Computed values

## NbSi2 contact on H-terminated diamond(111)
DFT (r2SCAN) results
areal energy density of the interface: 1.32 J m⁻²

## Al2O3 with a BeNb overlayer
r2SCAN with HSE06 band edges results
remark: a learned potential made the glass; doubtful
p-type Schottky barrier height: 4.547 eV

## Pm-3m TiRe(100) on P213 RuGe(100)
r2SCAN+rVV10 with HSE06 band edges results
remark: this method failed a lab check: a barrier's change between two metals on one substrate
n-type Schottky barrier height: 0.34 eV
p-type Schottky barrier height: 0.21 eV

## P-4m2 AlInAs2(112) [zincblende (110)] on Fd-3m ZnGa2O4(110)
r2SCAN+rVV10 with HSE06 band edges results
hole barrier from AlInAs2 into ZnGa2O4: 3.05 eV
electron barrier from ZnGa2O4 into AlInAs2: 0.03 eV

## I-42d CdSnP2(100) on Fd-3m ZnGa2O4(100)
r2SCAN+rVV10 with HSE06 band edges results
hole barrier from CdSnP2 into ZnGa2O4: 2.56 eV
electron barrier from ZnGa2O4 into CdSnP2: -0.66 eV

## P63/mmc BN(0001) on Im-3m Mo(111)
r2SCAN+rVV10 results
remark: this method missed its lab check
out-of-plane static ε_r of the film: 3.25

## Al2O3 with a Mg3Nb overlayer
DFT (r2SCAN) results
remark: a learned potential made the glass; this method failed a lab check: effective work function on HfO₂
effective work function: 3.476 eV

## TaS2/arsenene monolayer junction
r2SCAN+rVV10 results
unrelaxed interfacial cleavage energy: 0.281 J m⁻²
interlayer spacing at the contact: 3.29 Å
contact work function: 6.110 eV
shift of the vacuum level caused by the 2D overlayer: -0.600 eV